Simulation summary

According to r2SCAN meta-GGA, ZrP2 in No. 62 has a density of states N(E) averaged over approximately E_F ± 0.4 eV of 0.161 states/eV per atom.
According to SevenNet-0 (machine-learned potential), ScInO3 in R-3c has a bulk modulus B of 145 GPa.
At the rSCAN level, Sn2SbNbO6 in No. 123 (remark: doubtful: it includes the strain energy of another functional's geometry) shows a formation energy of -1.56 eV per atom.
At the DFT-LDA level, ordered In0.25Ga0.75Te in No. 156 (remark: doubtful: the gap is so narrow that the bands may be crossed or inverted) shows a theoretical minimum vertical band gap of 0.110 eV.
According to r²SCAN+rVV10, Ge2Y2Te5 in P-3m1 has a m_h* (harmonic average over directions) of 0.585 m₀.
At the EAM (force field) level, hcp Au in No. 194 (+1% biaxial strain parallel to (11-20)) (remark: without LO-TO splitting) shows a highest-frequency Γ mode without LO–TO splitting of 121 cm-1.
At the r2SCAN meta-GGA level, GaIn4PSb4 in No. 8 (-1% biaxial strain parallel to (010)) shows a strain energy per atom of 2.022 meV per atom and an average in-plane stress (tensile positive) of -1.036 GPa.
At the DFT-LDA level, ordered CoGe0.25Si0.75 in No. 4 (at p = 7.5 GPa) shows a theoretical band gap E_g of 0.00 eV.
At the DFT (PBE) level, Al2GaYN4 in No. 156 (in the ScGaAl2N4 lattice) shows a m_e* of 0.25 m₀.
According to DFT (PBE), Ag2LaLi in No. 123 has a formation energy of -0.14 eV per atom.
According to PBE+U, MnTlSrO4 in No. 19 has a maximum site-projected spin moment of 1.950 μ_B.
At the MACE-MPA-0 (machine-learned potential) level, ZrTiCaSrO6 in No. 216 shows a formation energy of -3.27 eV per atom.